Task: estimate the PBEsol result for LaOs2Zn2C (space group P4/mmm).
Answer: E_form -0.2 eV per atom